Calculated properties

RPBE//r2SCAN+rVV10 run on (100) facet of δ-ZnCl2, reaction Zn* + 2 Cl* + 2 CH3OH(g) → Zn vacancy + Zn(OCH3)2(g) + 2 HCl(g) at a top Zn atom (originally bonded to 4 Cl), 1.82 nm^2 surface supercell (remark: r2SCAN+rVV10 missed its lab check on which materials etch) finished: overall reaction energy, normalized per atom removed = 3.22 eV